Computed values

| Crystal | Symmetry | Functional | Result |
|---|---|---|---|
| Ca2Ni3O8 | C2/m | r²SCAN+U shifted to the HSE06 gap | refractive index at long wavelengths 2.51; electronic permittivity 6.31; refractive index at 589 nm 2.76; birefringence at long wavelengths 0.280; birefringence at 589 nm 0.364; onset of direct absorption at 1 per μm 2.71 eV |
| UBr2Cl2 | C2/m | r²SCAN+rVV10 shifted to the HSE06 gap | refractive index at long wavelengths 1.90; electronic permittivity 3.59; refractive index at 589 nm 1.95; birefringence at long wavelengths 0.151; birefringence at 589 nm 0.177; Abbe number 19 |
| CsIn2PuBr6 | P1 | r²SCAN+rVV10 shifted to the HSE06 gap | refractive index at long wavelengths 1.92; electronic permittivity 3.68; refractive index at 589 nm 1.98; birefringence at long wavelengths 0.062; birefringence at 589 nm 0.071; Abbe number 20 |
| Gd2SnAt2 | P-3m1 | r²SCAN+rVV10 shifted to the HSE06 gap | refractive index at long wavelengths 3.75; electronic permittivity 14.1; refractive index at 589 nm 2.53; birefringence at long wavelengths 1.060; birefringence at 589 nm 1.388; onset of direct absorption at 1 per μm 0.68 eV |
| maricite sodium cobalt phosphate | - | r²SCAN+U shifted to the HSE06 gap | refractive index at long wavelengths 1.69; electronic permittivity 2.86; refractive index at 589 nm 1.71; birefringence at long wavelengths 0.016; birefringence at 589 nm 0.018; Abbe number 56 |
| CmHSe | P-6m2 | r²SCAN shifted to the HSE06 gap | refractive index at long wavelengths 2.78; electronic permittivity 7.70; refractive index at 589 nm 2.98; birefringence at long wavelengths 0.033; birefringence at 589 nm 0.025; onset of direct absorption at 1 per μm 2.90 eV |
| Ag3PbF7 | Cm | r²SCAN shifted to the HSE06 gap | refractive index at long wavelengths 1.82; electronic permittivity 3.33; refractive index at 589 nm 1.97; birefringence at long wavelengths 0.077; birefringence at 589 nm 0.148; onset of direct absorption at 1 per μm 1.86 eV |
| chalcopyrite zinc tin antimonide | - | r²SCAN+rVV10 shifted to the HSE06 gap | refractive index at long wavelengths 3.93; electronic permittivity 15.4; refractive index at 589 nm 3.97; birefringence at long wavelengths 0.049; birefringence at 589 nm 0.330; onset of direct absorption at 1 per μm 0.66 eV |